| formula | space group | measured | method | result |
|---|---|---|---|---|
| V$_3$N$_2$ | R-3c, no. 167 | - | DFT-r2SCAN | ρ$_{calc}$ 6.18 g/cm3; decomposition energy ΔE$_d$ (compound minus competing phases) 46 meV atom⁻¹; crystal binding energy relative to isolated atoms 5.86 eV per atom; D(E$_F$) 0.70 per eV per atom |
| L12 NbRu$_3$ | Pm-3m, no. 221 | - | DFT-r2SCAN | ρ$_{calc}$ 11.33 g/cm3; decomposition energy ΔE$_d$ (compound minus competing phases) 46 meV atom⁻¹; crystal binding energy relative to isolated atoms 6.48 eV per atom; D(E$_F$) 1.03 per eV per atom |
| Hf$_2$ZrN$_4$ | Pnma, no. 62 | - | r2SCAN+rVV10 | ρ$_{calc}$ 10.40 g/cm3; decomposition energy ΔE$_d$ (compound minus competing phases) 51 meV atom⁻¹; crystal binding energy relative to isolated atoms 7.39 eV per atom |
| sodium molybdate | Fd-3m, no. 227 | density 3.6 g/cm³ (cubic, H1_1 type) | DFT-r2SCAN | ρ$_{calc}$ 3.67 g/cm3; decomposition energy ΔE$_d$ (compound minus competing phases) -103 meV atom⁻¹; crystal binding energy relative to isolated atoms 4.97 eV per atom |
| B2 DyAl | - | DyAl (rhombic, Pbcm): density 6.783 g/cm³ (X-ray density) | DFT-r2SCAN | ρ$_{calc}$ 6.84 g/cm3; decomposition energy ΔE$_d$ (compound minus competing phases) 39 meV atom⁻¹; D(E$_F$) 0.31 per eV per atom |
| SrAlO(BO$_3$) | Cccm, no. 66 | - | DFT-r2SCAN | ρ$_{calc}$ 3.15 g/cm3; decomposition energy ΔE$_d$ (compound minus competing phases) 2 meV atom⁻¹; crystal binding energy relative to isolated atoms 6.41 eV per atom |
| CdBeSe$_2$ | I-42d, no. 122 | - | DFT-r2SCAN | ρ$_{calc}$ 5.23 g/cm3; decomposition energy ΔE$_d$ (compound minus competing phases) 29 meV atom⁻¹; crystal binding energy relative to isolated atoms 3.30 eV per atom |
| CaGa$_4$ | I4/mmm, no. 139 | - | DFT-r2SCAN | ρ$_{calc}$ 5.34 g/cm3; decomposition energy ΔE$_d$ (compound minus competing phases) -26 meV atom⁻¹; crystal binding energy relative to isolated atoms 3.11 eV per atom; D(E$_F$) 0.15 per eV per atom |
| α-GeTe | R3m | density 6.2 g/cm³ (rhombohedral, low-temperature, experimental density) | rev-vdW-DF2 | ρ$_{calc}$ 6.03 g/cm3; decomposition energy ΔE$_d$ (compound minus competing phases) -52 meV atom⁻¹ |
| SrBiO$_2$Br | Cmcm, no. 63 | - | rev-vdW-DF2 | ρ$_{calc}$ 6.43 g/cm3; decomposition energy ΔE$_d$ (compound minus competing phases) -72 meV atom⁻¹ |
| CaPt$_4$In$_6$ | I-42m, no. 121 | - | DFT-r2SCAN | ρ$_{calc}$ 10.26 g/cm3; decomposition energy ΔE$_d$ (compound minus competing phases) 26 meV atom⁻¹; crystal binding energy relative to isolated atoms 4.24 eV per atom; D(E$_F$) 0.45 per eV per atom |
| thallium pentaphosphide | Pmc2$_1$, no. 26 | - | DFT-r2SCAN | ρ$_{calc}$ 4.18 g/cm3; decomposition energy ΔE$_d$ (compound minus competing phases) -15 meV atom⁻¹; crystal binding energy relative to isolated atoms 3.23 eV per atom |
| AuSr<sub>2</sub>N | Cmcm | - | DFT-r2SCAN | ρ$_{calc}$ 6.83 g/cm3; decomposition energy ΔE$_d$ (compound minus competing phases) 1 meV atom⁻¹; crystal binding energy relative to isolated atoms 3.69 eV per atom; D(E$_F$) 0.08 per eV per atom |
| AgAlTeS | Cc, no. 9 | - | r2SCAN+rVV10 | ρ$_{calc}$ 4.85 g/cm3; decomposition energy ΔE$_d$ (compound minus competing phases) 61 meV atom⁻¹; crystal binding energy relative to isolated atoms 3.74 eV per atom |
| emplectite (BiCuS$_2$) | - | density 6.38 g/cm³ (emplectite) | DFT-r2SCAN | ρ$_{calc}$ 6.35 g/cm3; decomposition energy ΔE$_d$ (compound minus competing phases) -10 meV atom⁻¹; crystal binding energy relative to isolated atoms 3.38 eV per atom |
| BaIn$_2$Te$_2$S$_2$ | Cccm, no. 66 | - | DFT-r2SCAN | ρ$_{calc}$ 4.75 g/cm3; decomposition energy ΔE$_d$ (compound minus competing phases) 43 meV atom⁻¹; crystal binding energy relative to isolated atoms 3.59 eV per atom |
| CdZn4S5 | P3m1 | - | DFT-r2SCAN | ρ$_{calc}$ 4.29 g/cm3; decomposition energy ΔE$_d$ (compound minus competing phases) 23 meV atom⁻¹; crystal binding energy relative to isolated atoms 3.10 eV per atom |
| Cr$_4$Ga$_2$CN | P-3m1, no. 164 | - | DFT-r2SCAN | ρ$_{calc}$ 6.66 g/cm3; decomposition energy ΔE$_d$ (compound minus competing phases) 23 meV atom⁻¹; crystal binding energy relative to isolated atoms 4.28 eV per atom; D(E$_F$) 0.48 per eV per atom |
| AgGaGe$_2$Se$_6$ | Cc, no. 9 | AgGaGe2Se6 (orthorhombic, Fdd2): density 4.959 g/cm³ (calculated from X-ray cell) | DFT-r2SCAN | ρ$_{calc}$ 4.85 g/cm3; decomposition energy ΔE$_d$ (compound minus competing phases) 11 meV atom⁻¹; crystal binding energy relative to isolated atoms 3.26 eV per atom |
| CaFeGe$_2$O$_6$ | C2/c, no. 15 | - | r2SCAN+U | ρ$_{calc}$ 4.60 g/cm3; decomposition energy ΔE$_d$ (compound minus competing phases) 6 meV atom⁻¹ |
| ZnTeO$_4$ | Pbcn, no. 60 | - | DFT-r2SCAN | ρ$_{calc}$ 6.25 g/cm3; decomposition energy ΔE$_d$ (compound minus competing phases) 35 meV atom⁻¹; crystal binding energy relative to isolated atoms 3.73 eV per atom |
| potassium metagallate | Ima2, no. 46 | KGaO2 (Pbca): density 3.78 g/cm³ | DFT-r2SCAN | ρ$_{calc}$ 3.80 g/cm3; decomposition energy ΔE$_d$ (compound minus competing phases) 27 meV atom⁻¹; crystal binding energy relative to isolated atoms 4.36 eV per atom |
| Cu | Fm-3m | density 8.92 g/cm³ (annealed), cohesive energy 336 kJ/mol (fcc) | r2SCAN+rVV10 | ρ$_{calc}$ 9.34 g/cm3; decomposition energy ΔE$_d$ (compound minus competing phases) 0 meV atom⁻¹; crystal binding energy relative to isolated atoms 4.13 eV per atom; D(E$_F$) 0.28 per eV per atom |
| Pd5InAl2 | I4/mmm | - | DFT-r2SCAN | ρ$_{calc}$ 9.58 g/cm3; decomposition energy ΔE$_d$ (compound minus competing phases) 1 meV atom⁻¹; D(E$_F$) 0.37 per eV per atom |